Computed values

Mg₂Pd₅Pt₅ (C2/m, monoclinic) | DFT-r2SCAN | resistivity times mean free path along worst axis 18.8 ×10⁻¹⁶ Ω m²
AlAu₂Cu₆ (C2/m, monoclinic) | DFT-r2SCAN | resistivity times mean free path along worst axis 11.7 ×10⁻¹⁶ Ω m²